| crystal | space group | case | method | conduction band minimum below the vacuum level [eV] |
|---|---|---|---|---|
| Be2Si2As3P(11-1) | #5 | BeAs-terminated, with SiAs beneath, from the bulk band edges | r²SCAN | 4.16 |
| La2MgZnSe5 | Cmc21 | (100) surface, ending in La2MgZnSe5 over La2MgZnSe5, from the bulk band edges | HSE | 3.26 |
| Sn3PbTe4(010) | #65 | PbSnTe2-terminated, with Sn2Te2 beneath, from the bulk band edges | r2SCAN+rVV10 | 3.62 |
| C7H12Li2O11S(001) | #2 | terminated by 2 H, with half a plane of H and 2 O beneath, from the bulk band edges | r2SCAN+rVV10 | 2.06 |
| AgYBaO3(100) | #11 | Ba-terminated, with O beneath, from the bulk band edges | HSE | -1.13 |
| MgSiP2 | Pna21 | (010) surface, ending in P over MgSi, from the bulk band edges | HSE | 3.28 |
| Zn4RhSc(100) | #216 | terminated by half a plane of Rh, with 2 Zn beneath, from the bulk band edges | r²SCAN | 3.83 |
| ZnCd2Hg2Te5(100) | #119 | ZnCd2Hg2Te5-terminated, with ZnCd2Hg2Te5 beneath, from the bulk band edges | HSE | 4.56 |